Computed values

## reaction 2 RuCp2(g) + 3 SiHCl3(g) + 13 H2(g) → Ru2Si3(s) + 10 C2H4(g) + 9 HCl(g)
RPBE//rev-vdW-DF2 results
remark: this method missed its lab check, putting depositions too far uphill
ΔE_elec of reaction: 1.70 eV
reaction Gibbs energy at 200 °C with all gaseous species at partial pressures of 1 bar: 0.56 eV
reaction Gibbs energy at 300 °C with all gaseous species at partial pressures of 1 bar: 0.04 eV
reaction Gibbs energy at 400 °C with all gaseous species at partial pressures of 1 bar: -0.44 eV